DFT results

| Compound | Symmetry | Functional | Remark | ΔH_f [eV/atom] |
|---|---|---|---|---|
| ordered Ge0.8Sn0.2 | #160 | r²SCAN+SOC | - | 0.05 |
| NaPbIrH6 | P3m1 | LDA | - | -0.24 |
| La2Pd2GeAs | #187 | r²SCAN | - | -1.21 |
| Cu2CdSnSeTe3 | #8 | MACE-MPA-0 (machine-learned potential) | - | -0.28 |
| ZrPtSe2Te2 | #156 | RPA@r²SCAN | - | -0.81 |
| Sc6Al2CN | #225 | MS1 | - | -0.88 |
| CaTl2Te4 | #66 | LAK | doubtful: it includes the strain energy of another functional's geometry | -0.45 |
| Hf2Ta3Pt | #166 | LDA | doubtful: it includes the strain energy of another functional's geometry | -0.33 |
| Lu2ZrN2 | #166 | r²SCAN+D3(BJ) | - | -1.63 |
| Ti6PtGa | Pm-3 | MS-B86bl | - | -0.52 |
| BeHg2Te3 | #36 | LAK | doubtful: it includes the strain energy of another functional's geometry | -0.10 |
| ordered Ca0.2Sr0.8Se0.6S0.4 | #8 | r²SCAN | - | -2.40 |
| ordered Cd0.75Zn0.25Te0.75S0.25 | #25 | MACE-MPA-0 (machine-learned potential) | - | -0.50 |
| RhCu2 | #71 | HSE06 | doubtful: it includes the strain energy of another functional's geometry | 0.11 |
| HfTiWN3 | I4mm | r²SCAN | - | -1.24 |
| YHfPt4Si2 | #187 | BEEF-vdW | - | -0.96 |